Computed values

Ca4As2HBr [R-3m, #166], R-3m-ordered, unlike-pair fraction 20% / DFT (PBEsol) (remark: doubtful: the cell's symmetry or starting geometry may have kept it from a lower structure) / energy relative to the R-3m ordering with 40% unlike pairs: 213.1 meV/atom